DFT results

MgCdS2 in P-4m2
functional: SCAN
energy of mixing from CdS and MgS in the F-43m structure: -0.059 meV/atom

MgCd3S4 in P-43m
functional: TM
energy of mixing from CdS and MgS in the F-43m structure: -0.951 meV/atom